Simulation summary

[r²SCAN+U] Mo2O3 (dimolybdenum trioxide) (R-3c, #167): r2SCAN+U full-QHA orientation-averaged linear expansion coefficient αL(300 K) = 3.4 ppm/°C, percentage of the positive CTE contribution offset by negative-Grüneisen modes at 300 K (r2SCAN+U) = 12 %